First-principles data

compound & space group & case & method & remark & result \\
\hline
LiO2 & Pa-3 & - & r2SCAN-L & - & DOS within ~0.4 eV of E$_{F}$ 1.252 states/eV per atom \\
Fe$_{2}$Pd$_{8}$Sb & C2/m & - & HSE06 & - & DOS within ~0.4 eV of E$_{F}$ 0.388 states/eV per atom; spin polarisation in the vicinity of the Fermi level -35.81 %; largest single-site spin moment (m$_{max}$) 3.768 Bohr magnetons \\
UB$_2$C & No. 166 & point defect N$_{\mathrm{C}}$, sublattice concentration 1/6 & HSE06 & - & DOS within ~0.4 eV of E$_{F}$ 0.260 states/eV per atom; spin polarisation in the vicinity of the Fermi level 12.61 %; M$_{tot}$ per cell 11.61 Bohr magnetons; largest single-site spin moment (m$_{max}$) 1.731 Bohr magnetons \\
Ba2GaAl4Si3 & P-4m2 & - & TASK & doubtful & DOS within ~0.4 eV of E$_{F}$ 0.259 states/eV per atom \\
URhGa & P-62m & - & r2SCAN & - & DOS within ~0.4 eV of E$_{F}$ 1.033 states/eV per atom; spin polarisation in the vicinity of the Fermi level 43.29 %; largest single-site spin moment (m$_{max}$) 2.100 Bohr magnetons \\
ordered HfTa$_{0.5}$Nb$_{0.5}$C$_{2}$ & R$\bar{3}$m & V$_{\mathrm{Ta}}^{×}$ center, 32 atoms/cell & r2SCAN+D3(BJ)-ATM+SOC & doubtful: the average over energy may be far from the value at the Fermi level itself, and can even change the other way & DOS within ~0.4 eV of E$_{F}$ 0.270 states/eV per atom \\
IrMgPtTi & I$\bar{4}$m2 & Pd$_{\mathrm{Pt}}$ center, substitution level 1/8 & HSE06 & - & DOS within ~0.4 eV of E$_{F}$ 0.228 states/eV per atom \\
TaMoS2Te2 & Pm & neutral Mo interstitial, 24-atom cell & rVV10 & doubtful: the cells may differ in a second way, such as a distortion that only some of them made, so their differences needn't come from the stated change & DOS within ~0.4 eV of E$_{F}$ 0.443 states/eV per atom \\
As$_{7}$Cu$_{9}$La$_{2}$Mn$_{3}$ & P$\bar{6}$ & Gd$_{\mathrm{La}}$ center (18-fold site), substitution level 1/4 & PBEsol & not the ground state & DOS within ~0.4 eV of E$_{F}$ 0.498 states/eV per atom; spin polarisation in the vicinity of the Fermi level -30.24 %; M$_{tot}$ per cell 30.15 Bohr magnetons; largest single-site spin moment (m$_{max}$) 6.986 Bohr magnetons \\
IrPdSi & F-43m & - & PBEsol & - & DOS within ~0.4 eV of E$_{F}$ 0.371 states/eV per atom \\
Ca2Pd4SnGe3 & P-4m2 & - & r2SCAN & - & DOS within ~0.4 eV of E$_{F}$ 0.459 states/eV per atom \\
In$_{2}$LaY$_{3}$ & Pmc2$_{1}$ & - & r2SCAN & - & DOS within ~0.4 eV of E$_{F}$ 1.005 states/eV per atom \\
Ta4NbMo2 & Cmmm & - & OFR2 & - & DOS within ~0.4 eV of E$_{F}$ 0.897 states/eV per atom; Ta$_{4}$Nb$_{3}$–Ta$_{4}$Mo$_{3}$ mixing energy (P6/mmm endmembers as reference) -5.139 meV per atom \\
ordered Hf$_{1.75}$Ti$_{0.25}$Ir & Cm & small pair separation & PBEsol & - & DOS within ~0.4 eV of E$_{F}$ 0.718 states/eV per atom \\
AsScSeY & R3m & V$_{\mathrm{Se}}^{×}$ center, 52 atoms/cell & LDA & - & DOS within ~0.4 eV of E$_{F}$ 0.507 states/eV per atom \\
CaNi$_{4}$Si$_{6}$ & I$\bar{4}$2m & - & r2SCAN-L & - & DOS within ~0.4 eV of E$_{F}$ 0.351 states/eV per atom \\